First-principles data

At the GGA-PBEsol level, the close-packed B-type step (triangular microfacet) on the (111) surface of platinum [Fm$\bar{3}$m, #225] (obtained from the unreconstructed stepped (221) surface with single-layer steps and 8.0 Å terraces) (remark: the same calculation in r2SCAN+rVV10 missed its lab check) shows a step energy per repeat unit along the edge of 354 meV and a step line energy of 127.7 meV/Å.
At the GGA-PBEsol level, the [11$\bar{2}$]-oriented open step edge on the (111) face of nickel [Fm$\bar{3}$m, #225] (obtained from the unreconstructed stepped (132) surface with single-layer steps and 4.9 Å terraces) (remark: the same calculation in r2SCAN+rVV10 missed its lab check) shows a step energy per repeat unit along the edge of 875 meV and a step line energy of 206.3 meV/Å.
At the GGA-PBEsol level, the [01$\bar{1}$]-oriented step edge, as found on vicinal surfaces inclined toward (111), on the (211) face of tungsten [Im$\bar{3}$m, #229] (obtained from the unreconstructed stepped (433) surface with single-layer steps and 6.4 Å terraces) (remark: the same calculation in r2SCAN+rVV10 missed its lab check; not converged with the slab's thickness or the k-mesh; depends on the convention for the terraces' area, here their perpendicular projection) shows a step energy per repeat unit along the edge of 379 meV and a step line energy of 84.8 meV/Å.
At the RPBE on rescaled PBEsol geometries level, the [1$\bar{1}$00]-oriented open step edge on the (0001) face of titanium [P6$_{3}$/mmc, #194] (vicinal (11$\bar{2}$9), 6.5 Å terraces, step height 1 ML, no reconstruction, avg. of 2 alternating steps) (remark: the same calculation in r2SCAN+rVV10 missed its lab check) shows a step energy per repeat unit along the edge of 441 meV and a step line energy of 85.8 meV/Å.
At the LDA on rescaled PBEsol geometries level, the open step along [11$\bar{2}$] on the Ti-terminated (111) surface of titanium mononitride [Fm$\bar{3}$m, #225] (step one layer high on the unreconstructed (375) vicinal surface (terrace width 7.4 Å), edge termination ranked second in PBEsol energy at midway μ, least-coordinated atom Ti, 2-fold, same composition as bulk and terraces) (remark: the same calculation in r2SCAN+rVV10 missed its lab check; the unreconstructed terrace may be unstable against steps) shows a step energy per repeat unit along the edge of 772 meV and a step line energy of 150.8 meV/Å.